formula; case; functional; remark; energy of removal at the most favourable site found, using surface ligands where any are needed [eV]
hydroxylated α-Al2O3(1-102), with 4.1 terminal OH and 4.1 bridging OH per nm², after replacing 8.2 OH per nm² by Br; removal of one surface atom as AlBr3(g), 1.22 nm² cell; r2SCAN+rVV10; "not checked against measurements; a rebuilt layer, which a real surface needn't reach; an upper bound; the starting surface has a lower form"; 3.29
bare InP(110) following oxygen adsorption, 12.2 × 10¹⁴ cm⁻² O added; removal of one surface atom as In(g), 1.47 nm^2 surface supercell; RPBE//r2SCAN+rVV10; "not checked against measurements; a rebuilt layer, which a real surface needn't reach; an upper bound"; 3.85
clean Nb(110) surface after uptake of 13.0 H atoms/nm²; removal of one surface atom as Nb(g), 0.92 nm^2 surface supercell; r2SCAN+rVV10; "not checked against measurements; an upper bound"; 8.50
rearranged form of bare C54-TiSi2(001), after adsorbing 15.3 Br per nm²; removal of one surface atom as Ti(g), 1.57 nm² cell; RPBE//r2SCAN+rVV10; "not checked against measurements; a lower structure may exist; a rebuilt layer, which a real surface needn't reach; an upper bound; r2SCAN+rVV10's magnetism here may be an artefact"; 6.51
initially bare Si₀.₅Ge₀.₅(100)-p(2×2) with buckled dimers after adsorption of 13.1 H per nm²; removal of one surface atom as SiH3(g), 1.23 nm^2 surface supercell; HSE06//r2SCAN+rVV10; "not checked against measurements; a rebuilt layer, which a real surface needn't reach; an upper bound; one random arrangement of the alloy"; 2.72
diamond(100)-(2×1), with one H on each dimer atom, after replacing 7.9 H per nm² by F; removal of one surface atom as CF(g), 1.01 nm² cell; r2SCAN+rVV10; "not checked against measurements; an upper bound"; 9.18
rearranged form of amorphous SiO2 with free OH, after adsorbing 5.5 HCl per nm²; removal of one surface atom as H2O(g), 1.45 nm² cell; r2SCAN+rVV10; "not checked against measurements; a rebuilt layer, which a real surface needn't reach; an upper bound; one patch of a glass that a learned potential made"; 1.01
Si(111) bearing one H per top Si atom, following adsorption of 3.5 H per nm²; removal of one surface atom as SiH2(g), 1.15 nm^2 surface supercell; rev-vdW-DF2//r2SCAN+rVV10; "not checked against measurements; a rebuilt layer, which a real surface needn't reach; an upper bound"; 2.77
hydroxylated MgO(111), with 13.1 bridging OH per nm², after replacing 9.8 OH per nm² by Cl; removal of one surface atom as MgCl2(g), 0.92 nm² cell; r2SCAN+rVV10; "not checked against measurements; a rebuilt layer, which a real surface needn't reach; an upper bound"; 3.42
HBr/4H-SiC(11-20) at 7.5 HBr nm⁻², from the clean surface; removal of one surface atom as CBr4(g), 1.07 nm^2 surface supercell; RPBE//r2SCAN+rVV10; "not checked against measurements; an upper bound"; 7.80
restructured a-Ta₂O₅ with OH groups after adsorption of 6.3 HCl molecules per nm²; removal of one surface atom as TaCl5(g), 1.27 nm^2 surface supercell; HSE06//r2SCAN+rVV10; "not checked against measurements; a rebuilt layer, which a real surface needn't reach; an upper bound; one patch of a glass that a learned potential made; the starting surface has a lower form"; 2.48
initially bare Rh(111), after adsorbing 12.1 O per nm²; removal of one surface atom as Rh(g), 0.75 nm² cell; rev-vdW-DF2//r2SCAN+rVV10; "not checked against measurements; a rebuilt layer, which a real surface needn't reach; an upper bound; its electronic state is in doubt; r2SCAN+rVV10's magnetism here may be an artefact"; 7.15